Computed values

crystal & space group & case & functional & defect formation enthalpy ΔH$_{f}$ [eV] \\
\hline
MgHfTi$_{2}$O$_{7}$ & C2, No. 5 & Ti$_{i}^{0}$, relative to the pure elements, supercell of 33 atoms & SevenNet-l3i5 (machine-learned potential) & 1.22 \\